## YScIn2N4 (space group P2/m, monoclinic), -0.5% uniaxial strain along [100]
DFT (LDA) results
calculated band gap: 1.79 eV